Calculated properties

Co$_2$HfGe in Fm-3m / the RPA on formation and cohesion (on r²SCAN's orbitals) / cohesive energy by the RPA: 5.04 eV per atom
Ti$_2$BN in Cmcm / the RPA on formation and cohesion (on r²SCAN's orbitals) / cohesive energy by the RPA: 6.22 eV per atom
tetragonal InTe in I4/mcm / the RPA on formation and cohesion (on r²SCAN's orbitals) / cohesive energy by the RPA: 2.73 eV per atom
MgHfAs$_2$ in R-3m / the RPA on formation and cohesion (on r²SCAN's orbitals) / cohesive energy by the RPA: 4.19 eV per atom